Nb5Pd (space group Cmmm), +2% biaxial strain parallel to (010), zero out-of-plane strain; optPBE-vdW; DOS near EF (about ±0.2 eV): 0.953 states/eV per atom; strain energy Es: 14.75 meV per atom; mean in-plane stress σ∥ (positive = tensile): 6.989 GPa
Ga5Si (space group P-62m); WC; DOS near EF (about ±0.2 eV): 0.422 states/eV per atom
TiHf2 (space group Cmmm); GGA-PBEsol; DOS near EF (about ±0.2 eV): 1.755 states/eV per atom
MgHfPtZn (space group F-43m), (001) biaxial strain, ε = +0.75%; HSE12s; DOS near EF (about ±0.2 eV): 0.376 states/eV per atom; ⟨vF⟩: 5.086 10⁵ m/s; strain energy Es: 0.672 meV per atom; mean in-plane stress σ∥ (positive = tensile): 0.877 GPa
ScTiP2 (space group R-3m), under 20 GPa pressure; r2SCAN+D3(BJ); DOS near EF (about ±0.2 eV): 0.420 states/eV per atom; ⟨vF⟩: 5.235 10⁵ m/s
WSiC2 (space group R3m); r²SCAN; DOS near EF (about ±0.2 eV): 0.382 states/eV per atom; ⟨vF⟩: 3.507 10⁵ m/s; polarization-averaged intraband plasma energy: 3.546 eV; Drude plasma frequency for light polarized in the basal plane: 3.909 eV; ħω_p,c: 2.674 eV; ρ0λ averaged over transport directions: 16.19 10⁻¹⁶ Ω m²
YAlB (space group Cmcm), on the lattice of YAlC; r²SCAN; DOS near EF (about ±0.2 eV): 0.577 states/eV per atom; polarization-averaged intraband plasma energy: 4.785 eV; ρ0λ averaged over transport directions: 11.70 10⁻¹⁶ Ω m²
Ir2CuZn (space group P4mm), ε_[100] = +0.75%, uniaxial; vdW-DF2; DOS near EF (about ±0.2 eV): 0.925 states/eV per atom; ⟨vF⟩: 3.065 10⁵ m/s; strain energy Es: 0.535 meV per atom; uniaxial stress (tension positive): 1.233 GPa
RuPdNi2 (space group P4/mmm); HISS (remark: doubtful: a missing or small moment may come from starting with too little spin, or none); DOS near EF (about ±0.2 eV): 0.697 states/eV per atom; ⟨vF⟩: 5.000 10⁵ m/s; shear modulus (VRH average): 96.22 GPa; E_VRH: 254.3 GPa; second-order elastic constant C11: 340.2 GPa; second-order elastic constant C12: 170.5 GPa
CrNi2 (space group P63/mmc), lattice parameters set to CrRh2 values; HSE; DOS near EF (about ±0.2 eV): 0.447 states/eV per atom; electron spin polarization in an energy window around EF: -22.50 %; maximum local spin moment: 3.538 μB
TiAl3-type Pd3In (space group I4/mmm); vdW-DF; DOS near EF (about ±0.2 eV): 0.389 states/eV per atom; ⟨vF⟩: 6.732 10⁵ m/s
WMoRuPt (space group Ama2); r2SCAN+SOC; DOS near EF (about ±0.2 eV): 0.661 states/eV per atom